Simulation summary

Mg-Hf co-doped wurtzite GaN with 8.33% Mg and 8.33% Hf on the cation sites ((0001) film at -2% biaxial strain, one quasi-random Ga40Mg4Hf4N48 cell) was studied in r2SCAN+rVV10, where its mean in-plane Born effective charge of Ga (plane normal to c) equals 2.63 e, its average Born effective charge of Ga along the c axis equals 2.78 e, its mean in-plane Born effective charge of Mg (plane normal to c) equals 1.86 e, its average Born effective charge of Mg along the c axis equals 2.05 e, its mean in-plane Born effective charge of Hf (plane normal to c) equals 3.55 e and its average Born effective charge of Hf along the c axis equals 3.87 e.
Within ωB97X-D3(BJ), gaseous RhOBr (name: bromooxorhodium) is found to have a distance between the rhodium and oxygen atoms of 1.649 angstrom, a distance between the rhodium and bromine atoms of 2.345 angstrom and a Br–Rh–O interatomic angle of 127 °.